First-principles data

AlN(0001) with 75% of the surface Al atoms terminated by OH and 25% by H₂O, etch step *Al + *OH + HF(g) → *Al-F + H2O(g) (HF turning OH into H2O), 1.00 nm² surface cell; rev-vdW-DF2//r²SCAN+rVV10 (remark: not checked against measurements; other bonds change too; the polar slab has an unscreened field; the surface is metastable, as it has a lower form); activation barrier (from the adsorbed state): 0.59 eV
hydrogenated amorphous silicon carbonitride (SiCN:H) with 21% H (modelled as Si46N32C26H28), reaction Si-H + NH3 → Si-NH2 + H2 of one molecule with one Si-H bond, at one 1.49 Å bond picked as typical, with the attacked Si bonded to 1 H, 1 N and 2 C, and the leaving H to 1 Si; r²SCAN on r²SCAN+rVV10 geometries (remark: barely checked against measurements; the glass is a bond-switching model; other bonds change too; this glass's gap and easiest reactions may be those of defects; probably about 0.2 eV too low, to judge by coupled cluster on molecules; the highest of 2 saddles; a higher saddle may lie on the way); activation barrier (from the molecule's lowest state beside the bond): 1.63 eV
H-terminated Si(001)-(2×1) under +3.0% biaxial strain, reaction H* + H* → H2(g) (recombinative desorption) at the two atoms of one dimer (Si-H and Si-H), 2.51 nm² surface cell; RPBE//r²SCAN+rVV10 (remark: r2SCAN+rVV10 missed its lab check on barriers); activation barrier: 2.52 eV; reverse barrier (from the adsorbed products): 0.67 eV
(100) surface of Si₀.₅Ge₀.₅ in the 2×1 reconstruction with one H at each end of every dimer, etch step (*Si)Ge(OH)3 + H2O(g) → *SiH + Ge(OH)4(g) (H2O breaking the last Ge-Si back bond; once the site has reacted with 2 H2O), Ge site with initial Ge-O bond lengths of 1.78, 1.79 and 1.80 Å and Ge-Si of 2.39 Å, cleavage of the 2.39 Å bond, 1.22 nm² surface cell; rev-vdW-DF2//r²SCAN+rVV10 (remark: r2SCAN+rVV10 missed its lab check on barriers; a higher saddle may lie on the way; one random arrangement of the alloy; the saddle covers only part of the step); activation barrier (from the adsorbed state): 1.94 eV; transition-state energy (relative to the separated reactants): 1.49 eV
a-Ta₂O₅ slab with 4.7 surface OH per nm², reaction O-H* + MoOF4 → O-MoOF3* + HF, 1.27 nm² supercell; optB88-vdW//r²SCAN+rVV10 (remark: r2SCAN+rVV10 missed its lab check on barriers; a lower path may exist; a proton moves first, over the path's highest saddle; includes a surface proton's move; one patch of a glass that a learned potential made; the slab has a lower form); activation barrier (from the adsorbed state): 0.51 eV
TiN (100), bare, reaction EtOH → C2H5O* + H* (by C-H scission, with the H going to the surface's N; EtOH = ethanol), 1.16 nm² supercell; RPBE//r²SCAN+rVV10 (remark: r2SCAN+rVV10 missed its lab check on barriers); activation barrier (from the adsorbed state): 1.54 eV; transition-state energy (relative to the separated reactants): 1.48 eV
clean (0001) facet of Ru, reaction Hhfac → hfac* + H* (by O-H scission; Hhfac = hexafluoroacetylacetone (enol)), 1.01 nm² supercell; optB88-vdW//r²SCAN+rVV10 (remark: r2SCAN+rVV10 missed its lab check on barriers); activation barrier (from the adsorbed state): 0.79 eV; transition-state energy (relative to the separated reactants): -1.43 eV
fluorinated anatase TiO2(001), with 4.7 terminal F per nm², etch step HCl(g) → Cl (on 1 Ti) + H (on 1 O) (HCl splitting its H-Cl bond, starting over Ti and O), 1.28 nm² cell; HSE06-D3(BJ)//r²SCAN+rVV10 (remark: not checked against measurements); activation barrier (from the adsorbed state): 0.19 eV; transition-state energy (relative to the separated reactants): 0.01 eV; reverse barrier: 0.61 eV; overall barrier (largest rise from any state to a later one): 0.19 eV
bare AlN(101̄0) surface, reaction In (adatom) + Al (top layer) → In (top layer) + Al (adatom) (an adatom's exchange into the top layer), 1.23 nm² surface cell; HSE06-D3(BJ)//r²SCAN+rVV10 (remark: not checked against measurements); activation barrier: 3.02 eV; reverse barrier: 0.73 eV
α-cristobalite SiO2(101) with 4.9 single silanols per nm², etch step (*O)3Si(CF3) + HCl(g) → (*O)2SiCl(CF3) + *OH (HCl breaking the Si-O back bond), 1.63 nm² cell; HSE06-D3(BJ)//r²SCAN+rVV10 with a CCSD(T) cluster correction (remark: r2SCAN+rVV10 missed its lab check on barriers); activation barrier (from the adsorbed state): 1.84 eV; transition-state energy (relative to the separated reactants): 1.46 eV; reverse barrier: 1.05 eV
α-Al₂O₃(0001) slab with a fluorinated surface holding 15.3 F per nm², ligand transfer F* + BCl3 → Cl* + BFCl2, which hands Cl to a top Al atom (originally bonded to 3 O and 3 F), 1.37 nm² surface cell; rev-vdW-DF2//r²SCAN+rVV10 (remark: r2SCAN+rVV10 missed its lab check on barriers; a surface atom is also pulled from its site); activation barrier (from the adsorbed state): 2.61 eV; transition-state energy (relative to the separated reactants): 2.35 eV; reverse barrier (from the adsorbed products): 0.75 eV; overall barrier (largest rise from any state to a later one, desorption included): 2.61 eV
ZrSiO₄ with an amorphous structure, reaction Si-O + H2O → Si-OH + H-O of one molecule with one Si-O bond, one site selected for a low-lying product, d(Si–O) = 1.62 Å, attacked Si with 4 O neighbors, leaving O with 1 Si and 2 Zr, ∠ at O = 90° and 171° from this bond; PBE0-D3(BJ) on r²SCAN+rVV10 geometries (remark: barely checked against measurements; a learned potential made the glass; other bonds change too; probably about 0.2 eV too low, to judge by coupled cluster on molecules; the search is unsure in glasses with a metal; includes the molecule's move from another atom, where it may react more easily; the attacked bond doesn't fully break; a higher saddle may lie on the way); activation barrier (from the molecule's lowest state beside the bond): 1.02 eV